## matlockite-type BaFI (No. 129), uniaxially strained by +0.8% along [100]
PBEsol+D3(BJ) results
remark: doubtful
hole eff. mass (directional harmonic avg.): 0.866 m0

## YInSe2Cl2, sheet
DFT-PBE results
hole eff. mass (directional harmonic avg.): 0.948 m0

## ordered PbS0.5Se0.5, free-standing 2D crystal
LAK results
remark: doubtful
hole eff. mass (directional harmonic avg.): 0.213 m0

## SrLaGaO4 (I4mm), +1.5% biaxial strain in the (110) plane, other dimensions held
vdW-DF-cx results
remark: doubtful
hole eff. mass (directional harmonic avg.): 2.529 m0

## caesium peroxide (No. 71), uniaxial strain ∥ [001]: +3%, transverse dimensions constant
WC results
hole eff. mass (directional harmonic avg.): 1.589 m0

## CaSnPbCl6 (P312), +2.4% biaxial strain in the (0001) plane, other dimensions held
DFT-PBE results
hole eff. mass (directional harmonic avg.): 0.947 m0

## ordered ZnS0.2Te0.8 (No. 160)
DFT-PBEsol results
hole eff. mass (directional harmonic avg.): 0.200 m0

## GeBiSbS4 (No. 160)
DFT (LDA) results
remark: doubtful: the gap is so narrow that the bands may be inverted
hole eff. mass (directional harmonic avg.): 0.264 m0

## SrSn3O4 (No. 8)
vdW-DF-cx results
remark: doubtful
hole eff. mass (directional harmonic avg.): 1.038 m0

## ordered Ge0.1Si0.9 (No. 8)
DFT-PBEsol results
hole eff. mass (directional harmonic avg.): 0.207 m0

## RbBe2BO3F2 (No. 155), uniaxially strained by -2% along [0001]
DFT-PBEsol results
hole eff. mass (directional harmonic avg.): 2.590 m0
elastic strain energy: 0.565 meV atom⁻¹
σ (uniaxial, tension positive): -0.631 GPa

## ordered PbS0.4Se0.4Te0.2 (No. 119)
DFT-r2SCAN results
hole eff. mass (directional harmonic avg.): 0.307 m0